| formula | symmetry | system | theory | interatomic distance of the Si-Si neighbours stretched most by the load at 0% strain in shear [Å] | interatomic distance of the Si-Si neighbours stretched most by the load at 1.4% strain in shear [Å] | interatomic distance of the Si-Si neighbours stretched most by the load at 3.5% strain in shear [Å] | interatomic distance of the Si-Si neighbours stretched most by the load at 7% strain in shear [Å] | interatomic distance of the Si-Si neighbours stretched most by the load at 10.5% strain in shear [Å] | interatomic distance of the Si-Si neighbours stretched most by the load at 14% strain in shear [Å] |
|---|---|---|---|---|---|---|---|---|---|
| CoSi2 | Fm-3m | fluorite-type structure, in shear on (111) along [11-2], other stresses relaxed | r²SCAN | 2.656 | 2.671 | 2.693 | 2.734 | 2.781 | 2.835 |